Computed values

Formula  Space group  Case  Theory  Remark  Result
unsupported 8-cation-layer HfO2 (011) slab cleaved from the monoclinic P21/c phase  -  3 H2O(ads) per side per cell, cell area 37 Å²  r2SCAN+rVV10  not checked against measurements  effective coordination number in cation layer 1 (counted from the surface, mean of both faces) 6.6; effective coordination number in cation layer 2 (counted from the surface, mean of both faces) 6.5; effective coordination number in cation layer 3 (counted from the surface, mean of both faces) 6.7; effective coordination number in cation layer 4 (counted from the surface, mean of both faces) 6.7
ScPd2Ga  Fm-3m  r2SCAN structure  LAK + Boltzmann transport with a constant relaxation time  the same calculation in r2SCAN missed its lab check on Hall coefficients for a constant mean free path; the lattice has imaginary phonons at 295 K in one or more functionals  ordinary weak-field Hall coefficient at 295 K (negative if electron-like) 0.437 ×10⁻¹⁰ m³/C
cubic CoAl (cobalt aluminide)  No. 221  freestanding 3.99 nm (110) film, 20 ML, T = 300 K, I ∥ [001], atomic-sphere projection  PBEsol  -  share of the ballistic conductance (layer 1 from the top, Al/Co) 10.3 %; share of the ballistic conductance (layer 2 from the top, Al/Co) 5.5 %; share of the ballistic conductance (layer 3 from the top, Al/Co) 4.3 %; share of the ballistic conductance (layer 4 from the top, Al/Co) 3.9 %; share of the ballistic conductance (layer 5 from the top, Al/Co) 4.2 %; share of the ballistic conductance (layer 6 from the top, Al/Co) 4.2 %
zinc blende gallium(III) arsenide  -  substitutional potassium impurity at the gallium site, off-centre K configuration with q = -2, phonon–electron scattering omitted  PBEsol (partly with r2SCAN force constants) + T-matrix and Boltzmann transport  the same calculation in r2SCAN missed its lab check on dopants that give free carriers; the defect's scattering is probably a little low; from a small supercell, whose images affect the defect strongly; rough, as an atom is too loosely held to be harmonic  threshold defect concentration (lowering the lattice thermal conductivity at 300 K by 10%) 2.1e+18 cm⁻³; threshold defect concentration (lowering the lattice thermal conductivity at 300 K by 50%) 3.9e+19 cm⁻³
clean (110) surface of molybdenum  -  Mo(CO)6 adsorbed on a full inhibitor layer of trimethylamine (bound by NMe3 → C3H8N* + ½ H2; 3.3 per nm²), less one molecule per cell,, 1.54 nm² supercell  r2SCAN+rVV10  not checked against measurements  molecular adsorption energy (negative if bound) -0.68 eV
fragmentation pathway [RuO3F]⁺ → RuO2F + [O]⁺ (gas phase)  -  -  ωB97M-V//ωB97X-D3(BJ)  not checked against measurements; unsure, as CCSD(T) disagrees; the double hybrid and the other functionals disagree  dissociation energy at 0 K 6.03 eV
Ga2O3 (amorphous)  -  Ga atom (neighbours O at 1.82, 1.85, 1.88 and 1.88 Å; nearest metal Ga at 2.87 Å; 4.81 Å from the defect) at interstitial H (charge 0; as a hydroxyl; nearest metals Ga at 2.1 Å, Ga at 2.4 Å, Ga at 2.6 Å, Ga at 2.9 Å and Ga at 3.4 Å)  r2SCAN  a learned potential made the glass; this form is never the stable one in HSE06  net s spin on the atom (in its PAW sphere) 0.002 electrons; net p spin on the atom (in its PAW sphere) 0.003 electrons; net d spin on the atom (in its PAW sphere) 0.002 electrons
amorphous In-Ga-Zn-O (In:Ga:Zn = 2:1:1)  -  In atom (bonded to 6 O; 3.38 Å from the defect) at interstitial H (charge -1; as H on metal; nearest metals Zn at 1.6 Å, In at 1.8 Å, In at 3.2 Å, In at 3.4 Å and Ga at 3.5 Å)  r2SCAN  not checked against measurements; a learned potential made the glass; usually not the lowest form at this charge; includes a lasting rearrangement of the glass; without the cell's charged background, about 0.2 eV higher per unit of positive charge; with the core hole its sign may differ  initial-state In 1s binding-energy shift (relative to its element's mean in the defect-free film) -0.09 eV; initial-state In 1s binding-energy shift (relative to the same atom without the defect) -0.01 eV
low-k organosilicate glass (SiCOH) with a 1:1 CH3:Si ratio (Si22C22O33H66 supercell)  -  reaction Si-O + HF → Si-F + H-O of one molecule with one Si-O bond, averaged over 3 representative bonds  r2SCAN+rVV10  this method missed its lab check on reaction energies; the glass is a bond-switching model  reaction energy (from the free gas and the empty glass, negative if favourable) -0.43 eV
interstitial hydrogen in low-density amorphous InGaZnO4 (5.53 g/cm³)  -  -  HISS  a learned potential made the glass; the activation energy is too high, to judge by measurements  standard deviation over samples of the long-range migration barrier from the deepest site (charge +1) 0.17 eV
beta-silicon nitride  -  oxygen at an interstitial site, μ_tot(q = -1) = 1 μB, μ_tot(q = -2) = 0 μB  HISS  one charge is never the lowest (negative U)  mass-weighted displacement ΔQ between the charge states (-1/-2) 6.70 amu^½ Å; largest displacement of an atom between the charge states (-1/-2) 0.85 Å
F + Ge system (two neutral atoms in free space)  -  most stable electronic state found, E = 0 for the dissociated atoms  scalar-relativistic MP2  not checked against measurements  interaction energy (1 Å apart) 36.03 eV; interaction energy (1.1 Å apart) 17.78 eV; interaction energy (1.2 Å apart) 7.145 eV; interaction energy (1.3 Å apart) 1.044 eV; interaction energy (1.4 Å apart) -2.374 eV; interaction energy (1.5 Å apart) -4.204 eV
the gas-phase ion-pair formation e⁻ + InMeF(dmp) → InF(dmp)⁺ + CH3⁻ + e⁻  -  dmp: 3-dimethylaminopropyl  ωB97M-V//ωB97X-D3(BJ)  not checked against measurements  thermochemical threshold energy at 0 K 8.72 eV
gas-phase reaction AsPh3 → AsPh2 + Ph  -  -  CCSD(T)//PBE0-D3(BJ)  not checked against measurements  bond dissociation enthalpy at 298 K 311.1 kJ/mol
gas-phase dissociative electron attachment e⁻ + ZnMe(NHMe) → ZnMe⁻ + NHMe  -  -  r2SCAN-D4//ωB97X-D3(BJ)  not checked against measurements  thermochemical threshold energy at 0 K 2.31 eV
otherwise clean Si(001)-2×1 with its in-plane lattice constant strained by +3.0%  -  reaction H* + H* → H2(g) (recombinative desorption) at the two atoms of one dimer (Si-H and Si-H), 2.51 nm² surface cell  transition-state theory on HSE06-D3(BJ)//r2SCAN+rVV10  r2SCAN+rVV10 missed its lab check on barriers  log10 of the rate constant of crossing the barrier in s⁻¹ (400 °C) -4.4; log10 of the rate constant of crossing the barrier in s⁻¹ (600 °C) -0.3; log10 of the rate constant of crossing the barrier in s⁻¹ (800 °C) 2.3; log10 of the rate constant of crossing the barrier in s⁻¹ (1000 °C) 4.1
GaN (P63mc) with Ge on 1.39% of the N sites (6.1×10²⁰ cm⁻³)  -  periodic array of neutral dopants, at the undoped r2SCAN lattice, no spin-orbit coupling  LAK on r2SCAN geometries  not checked against measurements  magnetic moment per dopant 1 μB; magnetic moment on Ge 0.28 μB; magnetic moment on Ge's neighbors 0.15 μB
gaseous CrMe2  -  name: dimethylchromium  CCSD(T)//ωB97X-D3(BJ)  not checked against measurements  vertical ionization energy 7.96 eV; adiabatic ionization energy (the cation is rearranged) 6.34 eV; vertical electron affinity 0.37 eV; adiabatic electron affinity 0.95 eV; anion vertical detachment energy 1.46 eV
one Re atom on free-standing pristine monolayer GaS  -  at its deepest site  r2SCAN+rVV10  -  distance from the sheet's mid-plane 0.00 Å; Bader charge of Re -0.40 e; Hirshfeld moment of Re 0.59 μB; net spin moment 1 μB; shortest Re-Ga distance 2.48 Å; shortest Re-S distance 2.66 Å
the gas-phase dissociative ionization e⁻ + Nb(NEt2)2 → Nb(NEt2) + NEt2⁺ (rearranged) + 2 e⁻  -  -  PBE0-D3(BJ)//ωB97X-D3(BJ)  not checked against measurements  thermochemical threshold energy at 0 K 8.72 eV
polar Pca2₁ phase of ZrO2 with 6.25 cat.% Bi and compensating vacancies on 1.56% of O sites  -  fully relaxed (zero stress), one Zr30Bi2O63 SQS realization, single ferroelectric domain, Voigt axes 1 ∥ long lattice vector and 3 ∥ P counted from fluorite  LDA  not checked against measurements  piezoelectric constant e33 -1.65 C/m²; piezoelectric constant e31 -1.29 C/m²; piezoelectric constant e32 -1.74 C/m²; piezoelectric constant e15 -0.21 C/m²; piezoelectric constant e24 0.74 C/m²
gaseous TaF3Cl2⁺  -  doublet, cation of: dichlorotrifluorotantalum  ωB97X-D3(BJ)  -  zero-point energy 0.258 eV; lowest harmonic wavenumber 28 cm-1; highest harmonic wavenumber 786 cm-1
single Cu atom adsorbed on TiN(111) with a monolayer of NH in the positions the next N layer would occupy  -  -  r2SCAN+rVV10  this method missed its lab check on metal adatoms; an idealized termination  adsorption energy from the free atom (negative if bound) -2.079 eV
alpha-aluminum oxide  -  substitutional boron impurity at the oxygen site  G0W0 from r2SCAN + r2SCAN relaxation energies  the host's gap may be too narrow; not converged with the cell's size; not checked against measurements  transition level above valence band (0/-1) 5.76 eV; transition level above valence band (-1/-2) 7.11 eV